DFT results

HoAg2In in Fm-3m
functional: PBEsol
density of states within about 0.4 eV of the Fermi level: 1.609 states/eV per atom
spin polarisation near the Fermi level: -72.87 %
largest spin moment on one atom: 3.574 μB

TaMn2Ge in P4/mmm
functional: r²SCAN
remark: doubtful: the average over energy may be far from the value at the Fermi level itself, and can even change the other way
spin polarisation near the Fermi level: -75.00 %

In5GaP6 in C2
functional: HISS
theoretical band gap: 1.92 eV

ordered SnS1.5Se0.5, Bi substituting for Se in a sheet, 1 in 6
functional: HISS
theoretical widest gap near the Fermi level: 0.865 eV
theoretical gap between filled and empty levels: 0.865 eV
net spin moment of the cell: 1 μB
largest spin moment on one atom: 0.308 μB

(100)-oriented Mn2Fe5Al surface in I4/mmm, 5.8 Å film
functional: PBEsol
remark: doubtful
net moment: 1.22 μB/atom

ordered Mg0.125Cd0.75Zn0.125Se in I-4m2, As substituting for Se (next to 3 Cd and 1 Mg), 1 in 16
functional: PBEsol+SOC
remark: doubtful
net spin moment of the cell: 0.950 μB
largest spin moment on one atom: 0.202 μB

Ba2CaCr2O6 in I4/mmm, neutral O vacancy (next to 1 Cr), 44-atom cell, from the pure elements
functional: r²SCAN
defect formation energy: 5.10 eV

ScZn2Ga2 in I4/mmm, Tl substituting for Ga, 1 in 10
functional: r²SCAN
lattice constant a: 3.970 Å
lattice constant c: 10.96 Å
mean distance from the doped site to its 5 nearest neighbours: 2.638 Å
change in volume per atom: 2.739 %

(110)-oriented Ti2Nb2CN3 surface in P4mm, 10.8 Å film
functional: HSE06
density of states within about 0.2 eV of the Fermi level: 0.307 states/eV per atom

Sc4NiCu2Ga in R-3m, (11-20) surface, 9.1 Å film
functional: PBEsol
work function: 3.61 eV

BaScAuTe3 in P21/m
functional: PET-MAD-S 1.6 (machine-learned potential)
shear modulus (Hill average): 19.05 GPa
Young's modulus (Hill average): 48.57 GPa
Poisson's ratio (Hill average): 0.275
longitudinal speed of sound in a polycrystal: 3.022 km/s
transverse speed of sound in a polycrystal: 1.685 km/s
elastic Debye temperature: 177.0 K

Ag4Cu3 in I4mm, neutral Ag vacancy (next to 8 Ag and 5 Cu), 35-atom cell
functional: PBEsol
density of states within about 0.4 eV of the Fermi level: 0.286 states/eV per atom